compound	case	theory	remark	result
θ-CuAl₂(110)/F (3.3 nm⁻²)/θ-CuAl₂(110) junction with Al termination below and Al₂ termination above	from bottom to top, no twist between close-packed directions	r²SCAN	this method missed its lab check; an idealized interface	interface-stack work of separation, weakest plane 1.59 J/m²
single cobalt atom on the (0001) face of osmium	-	r2SCAN+rVV10	-	shortest adatom–Os bond length at the saddle point of the hop with the lowest activation energy 2.39 Å; adatom z coordinate at the saddle point of the easiest hop, with the clean surface's topmost atom at z = 0 1.92 Å; net Bader charge at the saddle point of the lowest-energy hopping path 0.32 e; absolute value of the Hirshfeld-projected spin moment on the adatom, easiest-hop TS 2.15 μ_B
free pair of neutral titanium and germanium atoms	lowest-energy state found, classical scattering from the repulsive branch, Ge incident on Ti at rest, as a function of laboratory energy	scalar-relativistic r2SCAN	not checked against measurements	Sn at 252 eV 446 eV Å²; Sn at 755 eV 804 eV Å²; Sn at 2517 eV 1340 eV Å²; Sn at 7552 eV 2050 eV Å²
gaseous Sb(SiMe3)	name: (trimethylsilyl)antimony	ωB97M-V//ωB97X-D3(BJ)	-	spin multiplicity of the ground state 3
a-Si₃N₄ with 4.3 NH₂/nm² and 4.3 NH/nm²	O atom (bonded to Ru, and to Si of the surface) of intact adsorbed RuO4, 0.86 nm⁻² coverage	PBEsol ΔSCF on r2SCAN+rVV10 geometries	its lab check passed, but had no case like this; one small patch, and a learned potential made the glass; the surface is metastable, as it has a lower form; a bond of the surface opens; less sure, as electrons probably drifted into a level that the hole pulls down	O 1s BE (vs. E_vac of the adsorbate-free surface, one-point calibration to experiment) 534.70 eV
a-SiO₂ with an OH site density of 4.1 sites/nm²	reaction O-H* + Hf(OiPr)4 → O-Hf(OiPr)3* + iPrOH (Hf(OiPr)4 = tetraisopropoxohafnium) at a full inhibitor layer of bis(dimethylamino)dimethylsilane (bound by SiMe2(NMe2)2 + H* → SiC4H12N* + C2H7N; 2.1 per nm²), 1.45 nm² supercell, gas pressure 10 Pa	transition-state theory on rev-vdW-DF2//r2SCAN+rVV10	not checked against measurements; an unconfirmed saddle; one patch of a glass that a learned potential made; the separated products may be too high; the slab has a lower form; with estimated vibrations	log10 of the net rate per site in s⁻¹ at 150 °C, ignoring competing reactions -6.3; log10 of the net rate per site in s⁻¹ at 250 °C, ignoring competing reactions -6.0; log10 of the net rate per site in s⁻¹ at 350 °C, ignoring competing reactions -5.8
bromellite (BeO)	As at the O position (AsO)	DD-RSH-CAM	a further charge may be stable; this method missed its lab check	most positive stable charge 5 e; lowest stable charge state -1 e
bare (110) face of RuAl	C atom (in C2H7NSi; bonded to 3 H and N; one of 2 alike) of reacted SiH3(NMe2) (split into C2H7NSi (on Al and Ru) and 2 × H (on Ru)), 1.00 nm⁻² coverage	PBEsol ΔSCF on r2SCAN+rVV10 geometries	not checked against measurements; other products may be lower	core-level C 1s binding-energy shift (relative to C bonded to 3 H and N in gaseous SiH3(NMe2), after adding the adsorbate-free surface's work function) -1.51 eV